[DFT (LDA)] Sc3BiSe2TeS3, nanosheet (remark: doubtful: it includes the strain energy of another functional's geometry): E_mix (reference: BiSc3Se2Te4 and BiSc3Se2S4 sheets of the same type) = -5.722 meV/atom